DFT results

Crystal; Symmetry; Case; Functional; Remark; Result
diamond cubic Si; -; bismuth substitutional, lowest-energy structure taken separately for each charge; DFT-HSE06; -; one third of the trace of the isotropic elastic dipole tensor, Tr(P)/3, in the +1 charge state with the Fermi energy at the valence-band edge (positive if the defect expands the lattice) 9.4 eV
diamond-cubic Ge; No. 227; nitrogen substitutional, lowest-energy structure taken separately for each charge; DFT-HSE06; -; isotropic elastic dipole in charge state 0 (positive for lattice expansion) -10.5 eV
cubic Nb; No. 229; magnesium substitutional; DFT-PBEsol; this method missed its lab check; one third of the trace of the isotropic elastic dipole tensor, Tr(P)/3 (positive if the defect expands the lattice) 1.9 eV
cubic BN; -; carbon at the boron position, lowest-energy structure taken separately for each charge; DFT-HSE06; not checked against measurements; one third of the trace of the isotropic elastic dipole tensor, Tr(P)/3, in the +1 charge state with the Fermi energy at the valence-band edge (positive if the defect expands the lattice) -3.1 eV
B2 RuAl; No. 221; molybdenum at the aluminum position; DFT-r2SCAN; not checked against measurements; one third of the trace of the isotropic elastic dipole tensor, Tr(P)/3 (positive if the defect expands the lattice) 4.4 eV
fluorite-type CoSi2; Fm-3m; Si on Co's site; RPBE; not checked against measurements; one third of the trace of the isotropic elastic dipole tensor, Tr(P)/3 (positive if the defect expands the lattice) 8.2 eV
fluorite-type NiSi2; -; indium at the nickel position; DFT-r2SCAN; not checked against measurements; one third of the trace of the isotropic elastic dipole tensor, Tr(P)/3 (positive if the defect expands the lattice) 27.3 eV
Mo; Im-3m; Ga on Mo's site; RPBE; the same calculation in PBEsol missed its lab check; one third of the trace of the isotropic elastic dipole tensor, Tr(P)/3 (positive if the defect expands the lattice) -1.5 eV